{"formula": "Pt5SnP", "sg": "P4/mmm", "case": "neutral Pt vacancy (11-fold site), 28-atom cell, from the pure elements", "xc": "rev-vdW-DF2", "remark": "doubtful: it includes the strain energy of another functional's geometry", "formation energy [eV]": 0.35}
{"formula": "cubic AuSnSb", "sg": "F4̄3m", "case": "neutral Sn antisite on the Au site (Sn(Au)), 24 atoms per supercell, pure elements as reference", "xc": "r²SCAN", "formation energy [eV]": 0.96}
{"formula": "tetragonal CdZn₂SeTe₂", "sg": "I4̄m2", "case": "neutral Zn antisite on the Cd site (Zn(Cd)), 30 atoms per supercell, pure elements as reference", "xc": "r²SCAN", "formation energy [eV]": -0.05}
{"formula": "rhombohedral Ga₄N₃P", "sg": "R3m", "case": "neutral vacancy on the Ga sublattice (V(Ga)) (site 2 of 4), 32 atoms per supercell, pure elements as reference", "xc": "MACE-MPA-0 (machine-learned potential)", "formation energy [eV]": 4.05}
{"formula": "tetragonal Au₂Ag", "sg": "I4₁/amd", "case": "neutral vacancy on the Au sublattice (V(Au)) (next to 4 Ag and 8 Au), supercell of 24 atoms, under silver-rich conditions", "xc": "SOGGA", "remark": "doubtful: it includes the strain energy of another functional's geometry", "formation energy [eV]": 1.08}
{"formula": "hexagonal AgCuO₂", "sg": "P6₃/mmc", "case": "neutral interstitial H atom (Hᵢ), 32 atoms per supercell, pure elements as reference", "xc": "PBEsol", "remark": "doubtful", "formation energy [eV]": -0.62}
{"formula": "Sr2AuBi", "sg": "P4/mmm", "case": "neutral Au interstitial, 32-atom cell, from the pure elements", "xc": "GAM", "remark": "doubtful: it includes the strain energy of another functional's geometry", "formation energy [eV]": 0.63}
{"formula": "Mo4SSe5Te2", "sg": "P1", "case": "neutral S-on-Mo antisite (site 1 of 4), 24-atom cell, from the pure elements", "xc": "r2SCAN+rVV10", "formation energy [eV]": 4.86}
{"formula": "Ca3Ir2Ga", "sg": "R-3c", "case": "neutral Ir vacancy, 24-atom cell, from the pure elements", "xc": "HSE06", "remark": "doubtful: it includes the strain energy of another functional's geometry", "formation energy [eV]": 1.34}
{"formula": "hexagonal niobium diboride", "case": "neutral interstitial H atom (Hᵢ), supercell of 24 atoms, under niobium-rich conditions", "xc": "r²SCAN", "formation energy [eV]": 2.39}
{"formula": "tetragonal Ni₅GeSi", "sg": "P4/mmm", "case": "neutral Si antisite on the Ge site (Si(Ge)), 28 atoms per supercell, pure elements as reference", "xc": "HSE06", "remark": "doubtful: it includes the strain energy of another functional's geometry", "formation energy [eV]": -0.53}
{"formula": "orthorhombic La₃YSb₄", "sg": "Cmmm", "case": "neutral vacancy on the Y sublattice (V(Y)), 32 atoms per supercell, pure elements as reference", "xc": "SevenNet-0 (machine-learned potential)", "formation energy [eV]": 3.91}
{"formula": "hexagonal Hf₃SnN₂", "sg": "P6₃/mmc", "case": "neutral Sn antisite on the Hf site (Sn(Hf)) (6-fold site), 36 atoms per supercell, pure elements as reference", "xc": "mBEEF", "remark": "doubtful: it includes the strain energy of another functional's geometry", "formation energy [eV]": 6.84}
{"formula": "monoclinic In₂Al₂PSb₃", "sg": "Pm", "case": "neutral Al antisite on the P site (Al(P)), 32 atoms per supercell, pure elements as reference", "xc": "MS1", "remark": "doubtful: it includes the strain energy of another functional's geometry", "formation energy [eV]": 1.74}
{"formula": "Pb3Cd2S5", "sg": "C2/m", "case": "neutral Cd-on-Pb antisite (site 2 of 2), 30-atom cell, from the pure elements", "xc": "PBEsol", "formation energy [eV]": 0.08}
{"formula": "tetragonal Ca₂Ir₃AuGe₄", "sg": "P4̄m2", "case": "neutral vacancy on the Ge sublattice (V(Ge)) (site 2 of 3), 40 atoms per supercell, pure elements as reference", "xc": "HSE06", "remark": "doubtful: it includes the strain energy of another functional's geometry", "formation energy [eV]": 1.99}
{"formula": "tetragonal Pd₁₂CuSb₃", "sg": "P4/mmm", "case": "neutral vacancy on the Sb sublattice (V(Sb)) (site 1 of 2), 32 atoms per supercell, pure elements as reference", "xc": "PET-MAD-S 1.6 (machine-learned potential)", "formation energy [eV]": 2.51}
{"formula": "tetragonal potassium uranate (K₂UO₄)", "sg": "I4/mmm", "case": "neutral vacancy on the K sublattice (V(K)), 35 atoms per supercell, pure elements as reference", "xc": "r²SCAN", "formation energy [eV]": 4.30}
{"formula": "CaPd2GaGe", "sg": "P4/nmm", "case": "neutral Ge-on-Pd antisite (4-fold site), 30-atom cell, from the pure elements", "xc": "optB88-vdW", "remark": "doubtful: it includes the strain energy of another functional's geometry", "formation energy [eV]": 1.09}
{"formula": "Cd7HgS7Se", "sg": "R3m", "case": "neutral Cd vacancy (site 7 of 7), 48-atom cell, from the pure elements", "xc": "PBEsol", "formation energy [eV]": 3.99}
{"formula": "KZnSb", "sg": "P-6m2", "case": "neutral Zn vacancy, 24-atom cell, from the pure elements", "xc": "vdW-DF", "remark": "doubtful", "formation energy [eV]": 1.08}
{"formula": "tetragonal Ta₄CoAl", "sg": "P4/mcc", "case": "neutral interstitial O atom (Oᵢ), 24 atoms per supercell, pure elements as reference", "xc": "HSE06", "remark": "doubtful: it includes the strain energy of another functional's geometry", "formation energy [eV]": -2.47}
{"formula": "rhombohedral Zr₂V₃Al", "sg": "R3̄m", "case": "neutral vanadium antisite on the Al site, 24 atoms per supercell, pure elements as reference", "xc": "PET-OMAD-S (machine-learned potential)", "formation energy [eV]": 0.96}
{"formula": "rock-salt SrS", "sg": "Fm-3m", "case": "neutral Sr vacancy, 32-atom cell, S-rich", "xc": "MS0", "remark": "doubtful: it includes the strain energy of another functional's geometry", "formation energy [eV]": 3.27}
{"formula": "Cd3Zn5S4Se4", "sg": "P3m1", "case": "neutral Zn interstitial, 48-atom cell, from the pure elements", "xc": "N12", "remark": "doubtful: it includes the strain energy of another functional's geometry", "formation energy [eV]": 1.86}
{"formula": "monoclinic In₂Al₃P₂Sb₃", "sg": "Cm", "case": "neutral interstitial O atom (Oᵢ), 30 atoms per supercell, pure elements as reference", "xc": "r2SCAN+rVV10", "remark": "doubtful: it includes the strain energy of another functional's geometry", "formation energy [eV]": -3.29}
{"formula": "Hf2FeIr", "sg": "P4/mmm", "case": "neutral Fe-on-Ir antisite, 32-atom cell, from the pure elements", "xc": "PBEsol", "formation energy [eV]": 1.18}
{"formula": "monoclinic Y₄Ge₇", "sg": "P2₁", "case": "neutral vacancy on the Ge sublattice (V(Ge)) (site 1 of 4), supercell of 44 atoms, under yttrium-rich conditions", "xc": "SOGGA", "remark": "doubtful: it includes the strain energy of another functional's geometry", "formation energy [eV]": -0.56}
{"formula": "monoclinic Ga₄Al₃N₃P₄", "sg": "Cm", "case": "neutral vacancy on the Al sublattice (V(Al)) (next to 1 N), 42 atoms per supercell, pure elements as reference", "xc": "PET-OMat-S (machine-learned potential)", "formation energy [eV]": 3.55}
{"formula": "ZrTa2Nb3", "sg": "P4/mmm", "case": "neutral Zr vacancy, 24-atom cell, from the pure elements", "xc": "HSE06", "remark": "doubtful: it includes the strain energy of another functional's geometry", "formation energy [eV]": 3.18}
{"formula": "tetragonal LuFe₄Al₈", "sg": "I4/mmm", "case": "neutral interstitial C atom (Cᵢ), 26 atoms per supercell, pure elements as reference", "xc": "r²SCAN", "remark": "doubtful: it includes the strain energy of another functional's geometry", "formation energy [eV]": 2.06}
{"formula": "orthorhombic Ta₃NbP₄", "sg": "Imm2", "case": "neutral vacancy on the P sublattice (V(P)) (next to 2 Nb and 4 Ta), 32 atoms per supercell, pure elements as reference", "xc": "HSE06", "remark": "doubtful: it includes the strain energy of another functional's geometry", "formation energy [eV]": 4.71}